compound & space group & theory & result \\
\hline
monoclinic O5SiSn2Zn & P21/c, No. 14 & r2SCAN+rVV10 & density 4.66 g/cm³; energy above competing phases 85 meV/atom; cohesive energy 5.04 eV/atom \\
cubic Co8Ni12P6Sc3 & Fm-3m, No. 225 & r2SCAN & density 7.46 g/cm³; energy above competing phases 87 meV/atom; cohesive energy 4.88 eV/atom; states at Fermi level 0.44 per eV per atom \\
GeTa2O7 & Pnma & r2SCAN+rVV10 & density 7.47 g/cm³; energy above competing phases 52 meV/atom; cohesive energy 6.78 eV/atom \\
Nb3V2N6 & P63/mcm & PBEsol & density 7.00 g/cm³; states at Fermi level 0.32 per eV per atom \\
tetragonal Cu4I2O & I-42m, No. 121 & r2SCAN+rVV10 & density 6.06 g/cm³; energy above competing phases 44 meV/atom; cohesive energy 3.48 eV/atom \\
SrNbWTe5 & Pm & r2SCAN & density 6.75 g/cm³; energy above competing phases 81 meV/atom; cohesive energy 4.12 eV/atom; states at Fermi level 0.24 per eV per atom \\
La2ZnNiS6 & P21 & r2SCAN+rVV10 & density 4.85 g/cm³; energy above competing phases 89 meV/atom; cohesive energy 4.87 eV/atom \\
trigonal Al2Fe6NbSc3 & P3m1, No. 156 & r2SCAN & density 5.75 g/cm³; energy above competing phases 15 meV/atom; cohesive energy 4.71 eV/atom; states at Fermi level 0.47 per eV per atom \\
monoclinic Cu5GaO3S & P21/c, No. 14 & r2SCAN+rVV10 & density 6.21 g/cm³; energy above competing phases 63 meV/atom; cohesive energy 4.33 eV/atom \\
orthorhombic Ba3Ni2O5 & Cmce, No. 64 & r2SCAN+U & density 5.87 g/cm³; energy above competing phases 102 meV/atom \\
orthorhombic GdN4NbSi & Pna21, No. 33 & r2SCAN+rVV10 & density 6.05 g/cm³; energy above competing phases 107 meV/atom; cohesive energy 6.40 eV/atom \\
triclinic BaIn2O6Ru & P-1, No. 2 & r2SCAN & density 6.98 g/cm³; energy above competing phases 81 meV/atom; cohesive energy 4.89 eV/atom \\